First-principles data

Mg2Pd2Zn (Immm) | r2SCAN meta-GGA | Pd 4d electron count per atom (filled states) 9.6 | occupied Pd 4d band centre relative to E_F -3.29 eV | Zn 3d electron count per atom (filled states) 10 | occupied Zn 3d band centre relative to E_F -7.37 eV